First-principles data

SrO(100) on a PbSe(110) substrate by r2SCAN+rVV10 with HSE06 band edges (remark: this method missed its lab check) => CBM of SrO relative to PbSe 3.07 eV